Simulation summary

Task: estimate the r²SCAN + T-matrix and Boltzmann transport result for S at the C position in 3C-SiC in F-43m (defect charge +2, concentration 1e20 cm⁻³, carrier-phonon scattering not included) (remark: this method missed its lab check on dopants that give free carriers).
Answer: average mass-only phonon-defect scattering rate at 2 THz 0.035 ns⁻¹, average mass-only phonon-defect scattering rate at 3 THz 0.19 ns⁻¹, average mass-only phonon-defect scattering rate at 4 THz 0.71 ns⁻¹, average mass-only phonon-defect scattering rate at 6 THz 5.7 ns⁻¹, average mass-only phonon-defect scattering rate at 8 THz 30 ns⁻¹ and average mass-only phonon-defect scattering rate at 12 THz 17 ns⁻¹